Computed values

ScIn2AlO6 in P-6m2, on the lattice of ScGa2AlO6 / r²SCAN+rVV10 (remark: doubtful) / m$_{e}$* 0.70 m₀
sodium orthostannate (Na$_{4}$SnO$_{4}$) in P-1, no. 2 / PBEsol / m$_{e}$* 0.38 m₀
SrBa2F6 in P-3m1 / PBE / m$_{e}$* 0.49 m₀
Sr2HfMnO6 in I4/m / LDA (remark: doubtful) / m$_{e}$* 0.86 m₀